Simulation summary

Compound, System, Functional, Remark, Transition-state energy referenced to the vapour-phase reactant [eV]
reaction Mo(C6H6)2* → Mo(cyclo[CCHCHCHCHCH])(C6H6)* + H* on Mo(111), -, RPBE//rev-vdW-DF2, -, 0.90
the reaction Al(CH3)3* → Al(CH3)2* + CH3* on Ru(0001) precovered with 13.8 Al per nm², 1.02 nm² cell, optB88-vdW//rev-vdW-DF2, the same calculation in rev-vdW-DF2 missed its lab check on clean surfaces' barriers; the surface itself rearranges, -0.47